{"formula": "(101) face of α-cristobalite (SiO2) bearing 4.9 single silanols (≡Si–OH) per square nanometre", "case": "reaction O-GaCl2* + H2O → O-GaCl(OH)* + HCl (co-reactant's ligand exchange; following O-H* + GaCl3 → O-GaCl2* + HCl; the grafted Ga is bonded to one O and one OH of the surface), 1.63 nm² supercell", "xc": "RPBE//r2SCAN+rVV10", "remark": "not checked against measurements", "adsorption energy before reaction (negative if bound) [eV]": -0.49, "reaction energy (from the separated reactants to the separated products) [eV]": 0.40, "reaction energy (from the separated reactants to the adsorbed products, before desorption) [eV]": 0.58, "desorption energy of the gaseous product [eV]": -0.18}